VCu$_{2}$Ge in P4/mmm by PBE -> formation energy from the elements -0.06 eV per atom
ReVS4 in P-6m2 by PBE (remark: doubtful: it includes the strain energy of another functional's geometry) -> formation energy from the elements -0.57 eV per atom